| Compound | Symmetry | System | Functional | Volume [Å³ per atom] |
|---|---|---|---|---|
| RuGa2 | Fddd | +1.5% biaxial strain in the (001) plane | WC | 14.4 |
| LiTiPtGa | F-43m | - | LDA | 13.6 |
| Ba2N2Br | No. 15 | -1.6% uniaxial strain along [100] | PET-MAD-S 1.6 (machine-learned potential) | 25.1 |
| InSn3O | No. 221 | -1% biaxial strain in the (001) plane | SevenNet-l3i5 (machine-learned potential) | 23.1 |